Formula & Space group & Theory & Remark & Piezoelectric constant e$_{21}$ [C/m²] & Piezoelectric constant e$_{22}$ [C/m²] & Piezoelectric constant e$_{23}$ [C/m²] & Piezoelectric constant e$_{24}$ [C/m²] & Piezoelectric constant e$_{25}$ [C/m²] & Piezoelectric constant e$_{26}$ [C/m²] \\
\hline
BiAs$_{2}$S$_{4}$ & P1 & r2SCAN+rVV10 and r2SCAN & signs depend on the cell's orientation & -0.09 & -0.58 & 0.15 & -0.37 & 0.04 & 0.07 \\